Simulation summary

Q: What does MACE-MPA-0 (machine-learned potential) give for monoclinic As4Cd4CsK2Rb (space group No. 12) (-1.2% axial strain in the [001] direction)?
A: The energy difference ΔE with respect to the unstrained lattice is 0.804 meV/atom and the σ_uniaxial (tensile > 0) is -0.647 GPa.

Task: estimate the MS-PBEl result for Mg3Ta2NbPt6 (space group Cmmm).
Answer: E_f -0.8 eV/atom